NaYPd10 (P6/mmm, no. 191) | PBEsol | unit-cell edge length a 5.212 Å | unit-cell edge length c 8.784 Å